Simulation summary

Calculations on an N vacancy near the interface of Al2O3 on Al0.25Ga0.75N(0001) (6.1 Å into the Al0.25Ga0.75N from interface 2, the N face, (000-1), of Al0.25Ga0.75N against Al2O3, total charge +2, reaction: H in the N vacancy → the vacancy + H on a nearby anion) with HISS (remark: one path at one site in one model; the products have a lower arrangement; not checked against measurements) yield a reverse barrier of 0.94 eV and a reaction energy ΔE$_r$ (E$_{FS}$ − E$_{IS}$) of 1.61 eV.
Calculations on the reaction GeH3* + H* → GeH2* + H2(g) (elimination from an adsorbed fragment; the group's H leaves with the other site's H) at two bonded surface atoms (Si-GeH3 and Si-H) on otherwise H-terminated Si(110) (cell cross-section 1.25 nm² parallel to the surface) with HSE06-D3(BJ)//r²SCAN+rVV10 with a ωB97M-V cluster correction (remark: not checked against measurements; may be too high, as the path was followed without spin; the path's product lies well above the lowest) yield an E$_a$,rev (from adsorbed products) of 0.23 eV.
Calculations on oxygen vacancy near the a-HfO$_2$/a-SiO$_2$ interface (0.6 Å into the amorphous HfO2 from interface 2, total charge +1, reaction: H in the O vacancy → the vacancy + H on a nearby anion) with HSE06 (remark: one path at one site in one model; an end point may not be fully relaxed; more than one step, with one saddle converged; the products have a lower arrangement; not checked against measurements) yield a reverse barrier of 0.04 eV.
With r2SCAN, we obtain for oxygen vacancy near the a-SiO$_2$/a-InGaZnO$_4$ interface (5.9 Å into the amorphous SiO2 from interface 2, total charge 0, reaction: Si-Si + HF → Si-F + H-Si) (remark: one path at one site in one model; may include a change elsewhere in the stack; not checked against measurements) a reverse barrier of 2.06 eV.
Calculations on the reaction SiH2CH3* + H* → SiH2* + CH4(g) (elimination from an adsorbed fragment; the group's CH3 leaves with the other site's H) at neighbouring atoms of two dimers in one row (Ge-SiH2CH3 and Ge-H) on otherwise hydrogen-terminated Si(001) 2x1 surface (cell cross-section 2.36 nm² parallel to the surface) with HSE06-D3(BJ)//r²SCAN+rVV10 (remark: not checked against measurements; the path's product lies well above the lowest) yield an E$_a$,rev (from adsorbed products) of 0.55 eV.
Calculations on a silicon dangling bond back-bonded to three oxygen atoms near the interface of SiO$_2$ with Si$_{0.75}$Ge$_{0.25}$(001) coherently strained to Si (3.6 Å into the amorphous SiO2 from interface 2, total charge 0, reaction: Si-H + H2O → Si-OH + H2) with HISS (remark: one path at one site in one model; an end point may not be fully relaxed; the products have a lower arrangement; not checked against measurements) yield a reverse barrier of 2.12 eV.
Calculations on the reaction O-H* + Mo(NtBu)2(NMe2)2 → O-Mo(NtBu)2(NMe2)* + HNMe2 (first ligand exchange) on hydroxylated α-Al2O3(0001), with 15.3 bridging OH per nm² (1.37 nm² cell) with r²SCAN+rVV10 (remark: this method missed its lab check on barriers; other bonds change too) yield an E$_a$,rev (from adsorbed products) of 0.41 eV.
Calculations on oxygen vacancy near the a-HfO$_2$/a-In$_3$GaZn$_2$O$_8$ interface (5.1 Å into the amorphous HfO2 from interface 1, total charge +2, reaction: H in the O vacancy + H on a nearby anion → the vacancy + H2) with HSE06 (remark: one path at one site in one model; not checked against measurements) yield a reverse barrier of 0.55 eV.
With ωB97M-V//r²SCAN+rVV10 with a CCSD(T) cluster correction, we obtain for the etch step (*NH)2(*O)SiF + H(g) → (*NH)(*O)SiHF + *NH• (H• breaking the Si-N back bond, from the Si side; NH in place of two of the site's O neighbours) on OH-terminated α-cristobalite SiO$_2$(101) (4.9 single silanols/nm²) (simulation cell with a 1.63 nm² cross-section parallel to the surface) (remark: this method missed its lab check on barriers; semilocal DFT tends to lower or remove radicals' barriers; the product is barely a minimum) a reverse barrier of 0.03 eV.
With HSE06, we obtain for a silicon dangling bond back-bonded to three silicon atoms near the interface of HfSiO$_4$ with Si(001) (0.6 Å into the Si from interface 1, the upper (001) face of Si against HfSiO4, total charge 0, reaction: Si• + H2O → Si-OH + H) (remark: one path at one site in one model; the released atom ends up bonded, not free; an end point may not be fully relaxed; more than one step, with one saddle converged; the path dips below its end; the products have a lower arrangement; not checked against measurements) a reverse barrier of 0.57 eV.
With LC-ωPBE, we obtain for silicon dangling bond backed by one germanium, one oxygen and one silicon atom near the interface of HfO$_2$/SiO$_2$ on Si$_{0.75}$Ge$_{0.25}$(001) strained to the silicon lattice (0.6 Å into the Si0.75Ge0.25 from interface 1, the upper (001) face of Si0.75Ge0.25 against SiO2, total charge 0, reaction: Si• + NH3 → Si-NH2 + H) (remark: one path at one site in one model; the bonds that change differ from those named; the released atom ends up bonded, not free; the products have a lower arrangement; not checked against measurements) a reverse barrier of 0.42 eV.
With RPBE//r²SCAN+rVV10, we obtain for the etch step (*N)2SiF2 + H2(g) → (*N)SiHF2 + *NH (H2 breaking the Si-N back bond; once the site has reacted with 1 HF; the site also has a dative bond to *NH2) on β-phase Si$_3$N$_4$(0001) with mixed surface termination, 6.0 NH$_2$ plus 6.0 NH per nm² (simulation cell with a 1.50 nm² cross-section parallel to the surface) (remark: r2SCAN+rVV10 missed its lab check on barriers; other bonds change too) a reverse barrier of 1.94 eV.
With ωB97M-V//r²SCAN+rVV10, we obtain for the reaction BH2* → BH* + H* (decomposition of an adsorbed fragment; the group's H moves to a surface C atom that is two bonds from its site) at two neighbouring atoms of a step's edge (C-BH2 and bare C) on 4H-SiC(0001) with bilayer-height steps and H termination away from the reaction site (cell cross-section 2.62 nm² parallel to the surface) (remark: r2SCAN+rVV10 missed its lab check on barriers; other bonds change too) a reverse barrier of 1.77 eV.
Calculations on the etch step SF4(g) → F (on 2 Sr) + F (on 3 Sr and 1 Ti) + SF2 (on 2 O and 2 Sr) (SF4 breaking its S-F bond) on bare tetragonal SrTiO3(001), SrO-ended (1.21 nm² cell) with HSE06-D3(BJ)//r²SCAN+rVV10 (remark: not checked against measurements; the path starts from an adduct; the saddle covers only a later part of the step; the saddle covers only part of the step) yield a reverse barrier of 2.11 eV.
With r²SCAN+rVV10, we obtain for a Ga dangling bond (back-bonds to two As and one O) near Al$_2$O$_3$ on In$_{0.5}$Ga$_{0.5}$As(001) with a cation-terminated surface (0.5 Å into the In0.5Ga0.5As from interface 2, the lower cation-terminated (001) face of In0.5Ga0.5As against Al2O3, total charge 0, reaction: Ga-H + H′2 → Ga-H′ + HH′) (remark: one path at one site in one model; not checked against measurements) a reverse barrier of 0.71 eV.
With RPBE//r²SCAN+rVV10, we obtain for the etch step *AlI + *I → AlI2(g) (the Al is an adatom, and takes I from the terrace) on Al(111) with 3.6×10¹⁴ I/cm² on its terrace (simulation cell with a 1.10 nm² cross-section parallel to the surface) (remark: not checked against measurements; another form of the site takes a further ligand with no barrier; other bonds change too; the saddle may be that of another motion) a reverse activation barrier relative to the adsorbed products of 0.25 eV.
Calculations on Si DB with N_2O backbonding near the Si$_2$N$_2$O/Si(001) interface (3.5 Å into the amorphous Si2N2O from interface 1, total charge 0, reaction: Si-H + HF → Si-F + H2) with HSE06 (remark: one path at one site in one model; the products have a lower arrangement; not checked against measurements) yield a reverse barrier of 1.88 eV and a reaction energy ΔE$_r$ (E$_{FS}$ − E$_{IS}$) of -0.38 eV.
With ωB97M-V//r²SCAN+rVV10, we obtain for the reaction InCH3(g) + H* → InH(CH3)* (insertion in a surface bond) at a surface Ga atom on H-terminated GaN(0001) (θ_H = 0.75 ML, cell area 1.05 nm²) (remark: not checked against measurements; other bonds change too) a reverse barrier of 1.78 eV.
Calculations on the reaction O-H* + ZrCp(NMe2)3 → O-Zr(C5H5)(NMe2)2* + HNMe2 (first ligand exchange) on amorphous HfO2 with 6.7 OH per nm² (1.19 nm² cell) with HSE06-D3(BJ)//r²SCAN+rVV10 (remark: r2SCAN+rVV10 missed its lab check on barriers; a barrierless path may exist; one patch of a glass that a learned potential made; other bonds change too) yield an E$_a$,rev (from adsorbed products) of 0.61 eV and a ΔE‡_overall, largest rise from any state to a subsequent one, desorption step included of 0.45 eV.
Calculations on the reaction HfCl3* → HfCl2* + Cl* (further dissociation; following HfCl4 → HfCl3* + Cl*; the grafted Hf is bonded to two Ge of the surface) on bare Ge(100), with buckled dimers (p(2×2)) (1.28 nm² cell) with RPBE//r²SCAN+rVV10 (remark: not checked against measurements; other bonds change too) yield a reverse barrier of 1.24 eV.
Calculations on a •N≡Ga3 center near the interface of HfO2 on GaN(0001) (1.1 Å into the GaN from interface 2, the N face, (000-1), of GaN against HfO2, total charge 0, reaction: N• + H2 → N-H + H) with r2SCAN (remark: one path at one site in one model; the released atom ends up bonded, not free; not checked against measurements) yield a reverse barrier of 0.96 eV.
With HSE06, we obtain for oxygen vacancy near the a-HfO$_2$/a-InGaZnO$_4$ interface (2.6 Å into the amorphous InGaZnO4 from interface 2, total charge +2, reaction: H in the O vacancy + H on a nearby anion → the vacancy + H2) (remark: one path at one site in one model; the end was held apart, and is no minimum; the H2 is bound to the site; a doubtful saddle; no saddle lies above both ends; not checked against measurements) a reverse barrier of 0.00 eV.
Calculations on the ligand transfer F* + HCl → Cl* + HF, which hands Cl to a top Ga atom (originally bonded to 3 F and 2 O) on fluorinated β-Ga$_2$O$_3$(010) with 11.6×10¹⁴ F/cm² (simulation cell with a 1.37 nm² cross-section parallel to the surface) with RPBE//r²SCAN+rVV10 (remark: r2SCAN+rVV10 missed its lab check on barriers; a higher saddle may lie on the way; the saddle covers only a later part of the step; the saddle covers only part of the step; the saddle may be that of another motion; the surface is metastable, as it has a lower form) yield a reverse activation barrier relative to the adsorbed products of 0.69 eV.
Calculations on a regular O atom near the interface of amorphous HfO2 on amorphous InGaZn4O7 (5.4 Å into the amorphous HfO2 from interface 1, total charge +1, reaction: O-H → H on another O, sought towards the channel's middle) with HSE06 (remark: one path at one site in one model; not checked against measurements) yield a reverse barrier of 0.74 eV.
Calculations on the reaction Si2H6(g) → SiH3* + SiH3* (dissociative adsorption) at the two atoms of one dimer (bare As and bare As) on pristine GaAs(001) c(4×4)β (middle dimer of the dimer group, 1.28 nm² slab cell) with rev-vdW-DF2//r²SCAN+rVV10 (remark: r2SCAN+rVV10 missed its lab check on barriers; other bonds change too) yield a reverse barrier of 0.83 eV.
With r²SCAN+rVV10, we obtain for a near-interface Si dangling bond backed by three C, SiO$_2$ on 4H-SiC(11-20) (0.8 Å into the 4H-SiC from interface 1, total charge 0, reaction: Si• + H2 → Si-H + H) (remark: one path at one site in one model; the end is hardly a minimum; the same calculation in HSE06 missed its lab check) a reverse barrier of 0.02 eV and a reaction energy ΔE$_r$ (E$_{FS}$ − E$_{IS}$) of 0.64 eV.
With HISS, we obtain for an O vacancy near the interface of amorphous Al2O3 on amorphous InGaZn4O7 (0.1 Å into the amorphous Al2O3 from interface 1, total charge +2, reaction: H in the O vacancy + H on a nearby anion → the vacancy + H2) (remark: one path at one site in one model; an end point may not be fully relaxed; more than one step, with one saddle converged; not checked against measurements) a reverse barrier of 0.28 eV.
With RPBE, we obtain for a Si dangling bond (backed by three Si, a model of the Pb1 centre) near the interface of SiO$_2$/Si(001) interface (0.6 Å into the Si from interface 2, total charge 0, reaction: Si-H + HF → Si-F + H2) (remark: one path at one site in one model; the products have a lower arrangement; not checked against measurements) a reverse barrier of 1.75 eV and a reaction energy ΔE$_r$ (E$_{FS}$ − E$_{IS}$) of -0.35 eV.
With HSE06, we obtain for regular O site near the interface between amorphous InGaZnO$_4$ and amorphous Al$_2$O$_3$ on top of it (1.4 Å into the amorphous Al2O3 from interface 2, total charge +1, reaction: among the atoms of O-H, a step that breaks In-O, In-O, In-O, Zn-O, O-Al, O-H, Al-O and Al-O and forms In-O, In-O, In-O, O-Al, O-Al and O-H) (remark: one path at one site in one model; a more direct path may be much lower; may include a change elsewhere in the stack; the products have a lower arrangement; not checked against measurements) a reverse barrier of 1.07 eV.
Calculations on oxygen vacancy near the a-HfO$_2$/a-InGa$_3$Zn$_2$O$_8$ interface (0.7 Å into the amorphous InGa3Zn2O8 from interface 2, total charge +2, reaction: H in the O vacancy + H on a nearby anion → the vacancy + H2) with HSE06 (remark: one path at one site in one model; not checked against measurements) yield a reverse barrier of 0.17 eV.
With r²SCAN+rVV10, we obtain for an O vacancy near the interface of amorphous HfO2 on amorphous In2O3 (0.7 Å into the amorphous HfO2 from interface 2, total charge 0, reaction: the O vacancy + H2 → 2 H on its cations) (remark: one path at one site in one model; the H2 is bound to the site; more than one step, with one saddle converged; not checked against measurements) a reverse barrier of 0.95 eV.
With HSE06-D3(BJ)//r²SCAN+rVV10, we obtain for the reaction CBr4(g) → CBr3* + Br* (dissociative adsorption; CBr3 goes to the P atom and Br to the In atom) at two top atoms that surface each other across a trough (bare In and bare P) on clean InP (110) (cell cross-section 1.47 nm² parallel to the surface) (remark: r2SCAN+rVV10 missed its lab check on barriers; other bonds change too) a reverse barrier of 1.96 eV.